Computed values

We ran HSE06+D3 on Ca3Cd7(OH)10Cl10 (P2/m) and found that its magnetization M is 0.00 μB per atom.
When rhombohedral Cu15O8 (R-3m, rhombohedral) is calculated with r²SCAN+U+rVV10, the E_f is -0.54 eV atom⁻¹.
We ran r2SCAN on monoclinic Na2MnPt9Si5 (C2, monoclinic) and found that its magnetization M is 0.00 μB per atom.
We ran PBEsol on cubic Al (P4_132, cubic) and found that its compression modulus is 75 GPa. When Al (Fm-3m) is measured, the bulk modulus is 70 GPa (typical value).
When cubic GeO2 (Ia-3d, cubic) is calculated with r2SCAN, the E_f is -1.61 eV atom⁻¹. When GeO2 (phase not stated) is measured, the formation enthalpy is -580 kJ/mol, or -2.004 eV/atom (298 K).
When orthorhombic KSnCl3 (Pna2_1, orthorhombic) is calculated with r²SCAN+rVV10, the crystal density is 2.86 g cm⁻³, the energy relative to the most stable decomposition products is 17 meV atom⁻¹ and the atomization energy per atom is 3.32 eV atom⁻¹.
We ran a learned potential, on a structure that the potential relaxed and DFT didn't on Hf3Ni4Be4 (Immm) and found that its MLIP-relaxed volume (no DFT relaxation) is 12.67 Å3/atom, its ΔEf with both energy and relaxation from an ML potential instead of DFT is -0.326 eV atom⁻¹ and its MLP-predicted formation energy with respect to competing phases for a structure relaxed by the MLP only, without DFT is 113 meV atom⁻¹.
When CuPt-ordered InGaP2 (R3m) is calculated with HSE06, the computed smallest valence-to-conduction band separation at the same k-point is 1.54 eV and the computed electronic band gap Eg with SOC included is 1.50 eV. When it is measured, the band gap is 1.85 eV (CuPt-ordered, 298 K, ordered alloy, smallest gap observed).